Calculated properties

Compound & Space group & System & Theory & Remark & Result & experiment \\
\hline
TiMoSe$_{4}$ & Cm & neutral Mo on the Ti site, 36-atom cell & vdW-DF-cx & - & average DOS within approximately ±0.4 eV of the Fermi level 0.554 states/eV per atom & - \\
InGaP2 & P-4m2 & Te substituting for P (next to 4 In), 1 in 12 & HSE06 & - & calculated largest energy gap near the Fermi level 1.340 eV; calculated energy of the lowest unoccupied state relative to the highest occupied state 0.000 eV & undoped Ga0.5In0.5P (alloy, F-43m): band gap 1.9 eV (298 K, direct, disordered, lattice-matched to GaAs, spectroscopic ellipsometry) \\
Li$_{4}$CuNBr$_{2}$ & Immm & - & HSE06 & doubtful: it includes the strain energy of another functional's geometry & formation energy per atom -1.01 eV/atom & - \\
Sb$_{4}$Se$_{3}$Te$_{3}$ & Cm & - & TASK & - & calculated largest energy gap near the Fermi level 0.467 eV; calculated energy of the lowest unoccupied state relative to the highest occupied state 0.467 eV & Sb2Se1.5Te1.5 (alloy): optical gap 0.09 eV (optical properties) \\
YHf$_{5}$N$_{6}$ & C2/m & neutral Hf vacancy (site 1 of 3), 36-atom cell, from the pure elements & r²SCAN+SOC & doubtful: it includes the strain energy of another functional's geometry & E$_{f}$ 1.63 eV & - \\
La3Ru2Cu4 & C2/m & (001) surface, 8.0 Å film & optB88-vdW & - & vacuum work function 3.67 eV & - \\
TiIrCoGe & I$\bar{4}$m2 & - & SevenNet-l3i5 (machine-learned potential) & without LO-TO splitting & maximum zone-center phonon frequency (no LO-TO splitting) 219 cm^-1 & - \\
RaCdSbF & P4/nmm & neutral F vacancy, 32-atom cell & DD-RSH-CAM & doubtful & net spin magnetization integrated over the cell 1 μ_B & - \\